- Mg-La-Sn compound MgLaSn [#194], In_Mg defect, 1 out of 12: DFT-PBEsol DOS within ~0.4 eV of EF 0.536 states/eV per atom
- magnesium manganese iridium boride (Mg₂MnIr₅B₂) [#127], Pd_Ir defect (4-fold site), 1 out of 20: MS1 (remark: not the ground state) DOS within ~0.4 eV of EF 0.362 states/eV per atom, spin polarization near the Fermi level 30.63 %, total magnetization of the cell 12.59 μ_B, maximum local spin moment 3.215 μ_B
- B2 RuV, Lu_V defect, with 12.5% lutetium: DFT (r2SCAN) DOS within ~0.4 eV of EF 0.904 states/eV per atom
- Ti-Mo-Cu compound Ti₂MoCu [#225], V_Ti⁰ defect, 32 atoms/cell: DFT (r2SCAN) DOS within ~0.4 eV of EF 0.753 states/eV per atom
- Y-Pt-Cu-Ga compound YPtCuGa₂ [#129]: r2SCAN+D3(BJ)-ATM+SOC DOS within ~0.4 eV of EF 0.480 states/eV per atom
- TiIrGe [P-62c]: SCAN+rVV10 DOS within ~0.4 eV of EF 0.374 states/eV per atom
- Ca-Pd-Ag-Zn compound CaPdAgZn [#160]: TM DOS within ~0.4 eV of EF 0.413 states/eV per atom
- scandium hafnium nitride (Sc₃Hf₅N₈) [#166], V_N⁰ defect (next to 4 Hf and 2 Sc), 32 atoms/cell: DFT (r2SCAN) DOS within ~0.4 eV of EF 0.236 states/eV per atom
- Sc-Pd-Zn-Ga compound ScPd₄ZnGa₂ [#71]: DFT-PBEsol DOS within ~0.4 eV of EF 0.376 states/eV per atom
- Zr2CuSi4 [Cmcm]: DFT-PBEsol DOS within ~0.4 eV of EF 0.281 states/eV per atom
- Hf2ZrTiSi8 [C222], Al substituting for Si (next to 2 Hf, 5 Si, 2 Ti and 1 Zr), 6.25% Al: DFT (r2SCAN) DOS within ~0.4 eV of EF 0.359 states/eV per atom
- alpha-VSr₂O₄ [#139]: vdW-DF DOS within ~0.4 eV of EF 0.288 states/eV per atom, spin polarization near the Fermi level 80.13 %, maximum local spin moment 0.783 μ_B